IrRuBa2Si2 (space group P-4m2)
functional: r2SCAN+rVV10
layer thickness between outermost nuclei: 5.40 Å
layer strain when freed: 0.0 %
layer spacing in the crystal: 9.47 Å
shortest contact between layers: 4.95 Å

4H-SiC (space group P63mc), B on Si's site next to Mg on Si's site
functional: r²SCAN
remark: B_Si–Mg_Si can rearrange into a lower defect
binding energy (positive if they attract) (B_Si(-1) + Mg_Si(+1) → B_Si–Mg_Si(0)): 0.67 eV
binding energy (positive if they attract) (B_Si(-1) + Mg_Si(0) → B_Si–Mg_Si(-1)): 0.32 eV
binding energy (positive if they attract) (B_Si(-1) + Mg_Si(-1) → B_Si–Mg_Si(-2)): -0.03 eV
binding energy (positive if they attract) (B_Si(-1) + Mg_Si(-2) → B_Si–Mg_Si(-3)): -0.90 eV

ordered ZnTe0.8S0.2 (space group Imm2), (010)-oriented surface, top layer Te, then Zn and ZnS, from the bulk band edges
functional: r2SCAN+rVV10
electron affinity: 3.85 eV

Sm(IO3)3 (space group P21/c), magnesium-for-samarium substitution
functional: r2SCAN with HSE06 band edges
remark: further charges may be stable
emission width at 300 K (electron capture at charge 0): 0.69 eV

HgTe (space group P3221), Te on Hg's site
functional: DD-RSH-CAM
transition level above valence band (0/-2): 0.67 eV
transition level below conduction band (0/-2): 0.27 eV

ordered Ba2.5Sr0.5Mg2 (space group P4/mmm), (100)-oriented surface, top layer SrMg4, then 5 Ba
functional: r²SCAN
work function: 3.09 eV

Al8Mn4Yb (space group I4/mmm)
functional: r²SCAN
states at Fermi level with spin-orbit coupling: 0.77 per eV per atom

anhydrite (calcium sulfate) (space group Cmcm), Li_Ca, in the growth that favours it most
functional: r2SCAN with HSE06 band edges
remark: further charges may be stable
formation energy with Fermi level at valence band top (charge 0): 1.49 eV
formation energy with Fermi level at valence band top (charge -1): 3.28 eV

HgAg2SiS4 (space group Pmn21), V_S, site 2a at 0 0.39 0.87
functional: DD-RSH-CAM
remark: further charges may be stable
transition level above valence band (+2/0): 0.94 eV
transition level below conduction band (+2/0): 1.14 eV

BaAsSe2F (space group P-1)
functional: HSE06
calculated layer band gap: 2.41 eV

BeZn3Se4 (space group P-43m), Se_i, in the growth that favours it most
functional: r2SCAN with HSE06 band edges
formation energy with Fermi level at valence band top (charge +2): 1.76 eV
formation energy with Fermi level at valence band top (charge +1): 2.00 eV
formation energy with Fermi level at valence band top (charge 0): 2.47 eV
formation energy with Fermi level at valence band top (charge -2): 7.46 eV

Tb2SiCl2 (space group P-3m1)
functional: r2SCAN+rVV10
formation energy: -1.87 eV per atom